Calculated properties

## a-GaZnO (Ga:Zn = 2:1), Ga atom (bonded to 4 O; 3.18 Å from the defect) at interstitial H (charge -1; as a hydroxyl; nearest metals Ga at 2.4 Å, Zn at 2.5 Å, Zn at 2.7 Å, Ga at 3.2 Å and Ga at 3.2 Å)
HSE06 on r2SCAN geometries results
remark: such values missed their lab check; a learned potential made the glass; metals trap two of the electrons
NQCC C_Q for Ga-71: -16.2 MHz

## amorphous In-Ga oxide (In:Ga = 1:2), Ga atom (bonded to 4 O; 3.63 Å from the defect) at an O vacancy holding one H (charge +1; as H on metal; the missing O was bonded to 2 Ga; nearest metals Ga at 1.8 Å, Ga at 2.0 Å, Ga at 2.7 Å, In at 3.3 Å and In at 3.6 Å)
HSE06 on r2SCAN geometries results
remark: such values missed their lab check; a learned potential made the glass
NQCC C_Q for Ga-71: 20.9 MHz

## Ga2O3 in the amorphous phase, Ga atom (bonded to 5 O; 3.79 Å from the defect) at interstitial H (charge -1; as H on metal; nearest metals Ga at 1.6 Å, Ga at 2.8 Å, Ga at 2.9 Å, Ga at 3.0 Å and Ga at 3.2 Å)
LAK on r2SCAN geometries results
remark: such values missed their lab check; a learned potential made the glass; usually not the lowest form at this charge
NQCC C_Q for Ga-71: -13.4 MHz

## a-InGaO (In:Ga = 1:5), Ga atom (bonded to 6 O; 3.62 Å from the defect) at an O vacancy (charge +2; the missing O was bonded to 3 Ga; nearest metals Ga at 1.9 Å, Ga at 1.9 Å, Ga at 2.0 Å, Ga at 3.5 Å and Ga at 3.6 Å)
DFT-r2SCAN results
remark: such values missed their lab check; a learned potential made the glass
NQCC C_Q for Ga-71: -21.1 MHz
electric-field-gradient (EFG) asymmetry η: 0.37

## amorphous In-Ga oxide (In:Ga = 1:1), Ga atom (bonded to 5 O; 3.01 Å from the defect) at an O vacancy holding two H (charge 0; as two H on metals; the missing O was bonded to 2 In and 1 Ga; nearest metals Ga at 1.7 Å, In at 2.2 Å, In at 2.2 Å, In at 3.6 Å and Ga at 3.7 Å)
LAK on r2SCAN geometries results
remark: such values missed their lab check; a learned potential made the glass
NQCC C_Q for Ga-71: 9.3 MHz

## amorphous In-Ga-Zn-O (In:Ga:Zn = 3:1:1), Ga atom (bonded to 5 O at 1.88 to 2.16 Å), defect-free, quenched sample 5
LAK on r2SCAN geometries results
remark: such values missed their lab check; a learned potential made the glass
NQCC C_Q for Ga-71: 11.2 MHz

## amorphous In-Ga-Zn oxide (In:Ga:Zn = 1:2:1), Ga atom (bonded to 5 O; 3.98 Å from the defect) at an O vacancy with two H 2.2 and 4.7 Å away (charge +2; as one H on metal and a hydroxyl; the missing O was bonded to 2 In, 1 Ga and 1 Zn; the metals nearest to the vacant site are Zn at 2.0 Å, Ga at 2.1 Å, In at 2.5 Å, In at 2.9 Å and Ga at 3.2 Å)
HSE06 on r2SCAN geometries results
remark: such values missed their lab check; a learned potential made the glass
NQCC C_Q for Ga-71: 15.2 MHz

## InGaZnO4 in the amorphous phase, Ga atom (bonded to 4 O; 3.27 Å from the defect) at an O vacancy with one H 2.2 Å away (charge -1; as H on metal; the missing O was bonded to 1 Ga and 2 Zn; the metals nearest to the vacant site are Zn at 1.6 Å, Ga at 1.7 Å, Zn at 1.7 Å, Zn at 2.7 Å and Zn at 3.3 Å)
HSE06 on r2SCAN geometries results
remark: such values missed their lab check; a learned potential made the glass; it may ionize in a larger cell; metals trap two of the electrons, and in HSE06 such forms are almost never as stable as charge +1
NQCC C_Q for Ga-71: 16.3 MHz